{"compound": "BeGeP2", "space_group": "I-42d, tetragonal", "system": "P vacancy", "method": "r2SCAN with HSE06 band edges", "trap level E_t − E_v (+/0) [eV]": 0.54, "donor ionization energy (+/0) [eV]": 1.07, "acceptor ionization energy (0/-) [eV]": 1.11, "trap depth E_c − E_t (0/-) [eV]": 0.51}
{"compound": "BaYCuTe3", "space_group": "Cmcm, orthorhombic", "system": "Zr-on-Y substitution", "method": "r2SCAN+rVV10 with HSE06 band edges", "remark": "further charges may be stable", "trap level E_t − E_v (+/0) [eV]": 0.81, "donor ionization energy (+/0) [eV]": 0.35}
{"compound": "TiSn2O4", "space_group": "P42/mbc, tetragonal", "system": "Ti antisite on the Sn site", "method": "r2SCAN with HSE06 band edges", "remark": "further charges may be stable", "trap level E_t − E_v (2+/+) [eV]": 1.12, "trap depth E_c − E_t (2+/+) [eV]": 0.83}
{"compound": "ordered GeSe0.25S0.75", "space_group": "P-1, triclinic", "system": "Ga-on-Ge substitution, Wyck. 2i, x/a = 0.38, y/b = 0.25, z/c = 0.88", "method": "r2SCAN+rVV10 with HSE06 band edges", "acceptor ionization energy (0/-) [eV]": 0.55, "trap depth E_c − E_t (0/-) [eV]": 1.08}
{"compound": "Li2GeF6", "space_group": "P42/mnm", "system": "interstitial H", "method": "DD-RSH-CAM", "trap level E_t − E_v (+/-) [eV]": 9.72, "trap depth E_c − E_t (+/-) [eV]": 3.96}
{"compound": "stibnite Sb2S3", "space_group": "Pnma, orthorhombic", "system": "Sb antisite on the S site, Wyckoff site 4c, atomic coordinates 0.38, 0.25, 0.56", "method": "r2SCAN+rVV10 with HSE06 band edges", "trap level E_t − E_v (3+/+) [eV]": 0.66, "trap depth E_c − E_t (3+/+) [eV]": 1.16, "trap level E_t − E_v (+/-) [eV]": 1.02, "trap depth E_c − E_t (+/-) [eV]": 0.80}
{"compound": "ordered Mg0.2Cd0.8Se", "space_group": "I-4, tetragonal", "system": "Mg vacancy", "method": "HSE", "remark": "further charges may be stable", "trap level E_t − E_v (2+/0) [eV]": 0.64, "trap depth E_c − E_t (2+/0) [eV]": 1.30, "trap level E_t − E_v (0/2-) [eV]": 0.93, "trap depth E_c − E_t (0/2-) [eV]": 1.01}
{"compound": "beta-Si3N4", "system": "O–H complex (O_{i}–H_{i})", "method": "PBE0", "remark": "the host may rearrange around H_i–O_i(-1)", "trap level E_t − E_v (+/-) [eV]": 1.61, "trap level E_t − E_v (-/3-) [eV]": 5.50}
{"compound": "polar orthorhombic HfO2", "space_group": "Pca21, orthorhombic", "system": "C at an interstitial site", "method": "HSE", "remark": "further charges may be stable", "trap level E_t − E_v (0/2-) [eV]": 3.75, "trap depth E_c − E_t (0/2-) [eV]": 2.33}
{"compound": "YSc3Se6", "space_group": "P21/m, monoclinic", "system": "Sc interstitial", "method": "r2SCAN with HSE06 band edges", "remark": "further charges may be stable", "trap level E_t − E_v (3+/2+) [eV]": 0.85, "trap depth E_c − E_t (3+/2+) [eV]": 0.32}
{"compound": "ilmenite-type LiNbO3", "space_group": "R-3, rhombohedral", "system": "Cl-on-O substitution", "method": "HSE", "trap level E_t − E_v (+/0) [eV]": 4.19, "donor ionization energy (+/0) [eV]": 1.31, "acceptor ionization energy (0/-) [eV]": 4.28, "trap depth E_c − E_t (0/-) [eV]": 1.22}
{"compound": "sinoite (Si2ON2)", "system": "La-on-Si substitution", "method": "r2SCAN with HSE06 band edges", "remark": "further charges may be stable", "acceptor ionization energy (0/-) [eV]": 2.06, "trap depth E_c − E_t (0/-) [eV]": 4.55}
{"compound": "ordered Hf0.5Zr0.5O2", "space_group": "Pc, monoclinic", "system": "W–Ga complex (W_{Hf}–Ga_{Hf}), alloy with ordered site occupancy", "method": "PBE0", "remark": "some electrons of Ga_Hf–W_Hf(-4) may be the host's own; a level of Ga_Hf–W_Hf may be missing", "trap level E_t − E_v (2-/4-) [eV]": 5.53}
{"compound": "Cd3(AsO4)2", "space_group": "P21/c, monoclinic", "system": "Mo-on-As substitution, Wyckoff 4e, x = 0.39, y = 0.09, z = 0.19", "method": "HSE", "trap level E_t − E_v (+/0) [eV]": 3.47, "donor ionization energy (+/0) [eV]": 0.04}
{"compound": "orthorhombic Ta3N5", "system": "C-on-Ta substitution, on the 8f position with (x, y, z) = (0, 0.13, 0.56)", "method": "r2SCAN with HSE06 band edges", "trap level E_t − E_v (3+/-) [eV]": 0.87, "trap depth E_c − E_t (3+/-) [eV]": 1.37}
{"compound": "Ba6SrZr(BO3)6", "space_group": "R-3, rhombohedral", "system": "O vacancy, on the 18f position with (x, y, z) = (0.01, 0.26, 0.2)", "method": "r2SCAN with HSE06 band edges", "trap level E_t − E_v (2+/0) [eV]": 3.71, "trap depth E_c − E_t (2+/0) [eV]": 2.17, "acceptor ionization energy (0/-) [eV]": 5.33, "trap depth E_c − E_t (0/-) [eV]": 0.55}
{"compound": "ZrSiO4", "space_group": "I41/amd", "system": "N on O's site", "method": "PBE0", "remark": "N_O(+5) can rearrange into a lower defect; N_O(+5) may not be converged; the host may rearrange around N_O(+4); the host may rearrange around N_O(+5)", "trap level E_t − E_v (5+/4+) [eV]": 1.18}
{"compound": "Ga7BN8", "space_group": "Cm, monoclinic", "system": "Tm-on-Ga substitution, Wyckoff position 4b at (0.34, 0.24, 0.17)", "method": "r2SCAN with HSE06 band edges", "remark": "further charges may be stable; 4f levels left out", "trap level E_t − E_v (2+/0) [eV]": 0.27, "trap depth E_c − E_t (2+/0) [eV]": 3.13}
{"compound": "Sr5Ga6O14", "space_group": "P21/c, monoclinic", "system": "Ga vacancy, Wyckoff 4e, x = 0.39, y = 0.06, z = 0.21", "method": "r2SCAN with HSE06 band edges", "remark": "further charges may be stable", "trap level E_t − E_v (3+/2+) [eV]": 0.39, "trap depth E_c − E_t (3+/2+) [eV]": 4.38, "trap level E_t − E_v (2+/+) [eV]": 0.83, "trap depth E_c − E_t (2+/+) [eV]": 3.93, "trap level E_t − E_v (+/-) [eV]": 1.55, "trap depth E_c − E_t (+/-) [eV]": 3.21}
{"compound": "BaZrO3", "space_group": "R-3c, rhombohedral", "system": "O vacancy", "method": "HSE", "remark": "further charges may be stable", "trap level E_t − E_v (2+/+) [eV]": 3.28, "trap depth E_c − E_t (2+/+) [eV]": 1.42, "trap level E_t − E_v (+/0) [eV]": 4.23, "donor ionization energy (+/0) [eV]": 0.47}
{"compound": "ordered Hg0.25Cd0.75Se", "space_group": "Pmn21, orthorhombic", "system": "Se interstitial", "method": "r2SCAN+rVV10 with HSE06 band edges", "trap level E_t − E_v (2+/+) [eV]": 0.19, "trap depth E_c − E_t (2+/+) [eV]": 0.95, "trap level E_t − E_v (+/0) [eV]": 0.36, "donor ionization energy (+/0) [eV]": 0.78}
{"compound": "Au(SeO3)Cl", "space_group": "P-1, triclinic", "system": "Cl interstitial", "method": "DD-RSH-CAM", "trap level E_t − E_v (+/0) [eV]": 2.29, "donor ionization energy (+/0) [eV]": 1.64, "acceptor ionization energy (0/-) [eV]": 3.49, "trap depth E_c − E_t (0/-) [eV]": 0.44}
{"compound": "Ag2MgSnS4", "space_group": "I-4", "system": "Mn on Sn's site", "method": "HSE", "acceptor ionization energy (0/-) [eV]": 0.66, "trap depth E_c − E_t (0/-) [eV]": 1.27, "trap level E_t − E_v (-/2-) [eV]": 1.30, "trap depth E_c − E_t (-/2-) [eV]": 0.63}
{"compound": "CuPt-ordered GaAs0.5P0.5", "system": "Mg-on-Ga substitution, Wyckoff position 3a (0, 0, 0.5)", "method": "DD-RSH-CAM", "acceptor ionization energy (0/-) [eV]": 0.04, "trap depth E_c − E_t (0/-) [eV]": 1.88}
{"compound": "BaHf(BO3)2", "space_group": "R-3c", "system": "Al on Hf's site", "method": "r2SCAN with HSE06 band edges", "remark": "further charges may be stable", "acceptor ionization energy (0/-) [eV]": 1.51, "trap depth E_c − E_t (0/-) [eV]": 5.08}
{"compound": "GaAlO3", "space_group": "Pna21", "system": "interstitial H", "method": "HSE", "trap level E_t − E_v (+/-) [eV]": 4.80, "trap depth E_c − E_t (+/-) [eV]": 0.48}
{"compound": "La3AlO6", "space_group": "Cmc21, orthorhombic", "system": "Zr-on-La substitution, Wyckoff position 8b at (0.19, 0.39, 0.04)", "method": "HSE", "remark": "further charges may be stable", "trap level E_t − E_v (+/-) [eV]": 5.01, "trap depth E_c − E_t (+/-) [eV]": 0.79}
{"compound": "Cu2BeSiSe4", "space_group": "I-42m, tetragonal", "system": "Si vacancy", "method": "HSE", "trap level E_t − E_v (-/2-) [eV]": 0.70, "trap depth E_c − E_t (-/2-) [eV]": 1.00, "trap level E_t − E_v (2-/3-) [eV]": 1.24, "trap depth E_c − E_t (2-/3-) [eV]": 0.46, "trap level E_t − E_v (3-/4-) [eV]": 1.60, "trap depth E_c − E_t (3-/4-) [eV]": 0.11}
{"compound": "α-Ga4GeO8", "system": "Cr-on-Ga substitution, Wyck. 4i, x/a = 0.24, y/b = 0, z/c = 0.64", "method": "HSE", "trap level E_t − E_v (+/0) [eV]": 1.18, "donor ionization energy (+/0) [eV]": 3.10}
{"compound": "ordered Ga0.875Al0.125Sb", "space_group": "F-43m, cubic", "system": "Mg-on-Ga substitution, Wyckoff site 24g, x = 0.0, y = 0.25, z = 0.25", "method": "HSE", "acceptor ionization energy (0/-) [eV]": 0.02, "trap depth E_c − E_t (0/-) [eV]": 0.91}
{"compound": "CaF2", "space_group": "Fm-3m, cubic", "system": "Y–La complex (Y_{Ca}–La_{Ca})", "method": "r²SCAN", "remark": "the host may rearrange around La_Ca–Y_Ca(0); the host may rearrange around La_Ca–Y_Ca(-1)", "acceptor ionization energy (0/-) [eV]": 7.35}
{"compound": "AsSF", "space_group": "P21/m", "system": "Cl on S's site", "method": "HSE", "trap level E_t − E_v (+/0) [eV]": 1.26, "donor ionization energy (+/0) [eV]": 2.18, "acceptor ionization energy (0/-) [eV]": 2.30, "trap depth E_c − E_t (0/-) [eV]": 1.15}